At the PET-MAD-S 1.6 (machine-learned potential) level, the (110) surface of Rh2CuAl [Fm-3m] (6.3 Å film) shows a surface energy of 2.16 J/m2.